When L12 InAg3 (20 GPa) is calculated with GGA-PBE, the computed band gap is 0.0 eV.
When RbCu4Te3 (space group P4/mmm) (+3% biaxial strain in the (001) plane) is calculated with r²SCAN, the out-of-plane strain ε_⊥ for the (001) orientation is -4.178 %.
When ordered In0.5Al0.5YN2 (space group P-4m2, No. 115) (+1% strain applied along the [100] axis) is calculated with r²SCAN, the strain energy per atom is 0.484 meV/atom and the applied uniaxial stress (σ > 0 for tension) is 1.060 GPa.
When ordered Ba0.5Ca0.5Mg2As2 (space group P2/m, No. 10) (-2.4% equibiaxial strain in (001), other strain components zero) is calculated with GGA-PBEsol, the strain energy per atom is 11.62 meV/atom and the mean biaxial stress (tension positive) is -3.264 GPa.